β-Si3N4(0001) with 6.0 F and 6.0 NH per nm², ligand transfer F* + Si(CH3)3(NMe2) → NMe2* + SiF(CH3)3, which hands NMe2 to a top Si atom (originally bonded to 3 N and 1 F), 1.50 nm² cell; r2SCAN+rVV10; N-Si distance at the transition state (a bond that the reaction forms): 1.92 Å; Si-F distance at the transition state (a bond that the reaction forms): 1.82 Å; Si-N distance at the transition state (a bond that the reaction breaks): 2.04 Å; F-Si distance at the transition state (a bond that the reaction breaks): 2.28 Å; lower bound on the transition state's imaginary frequency: 144 cm-1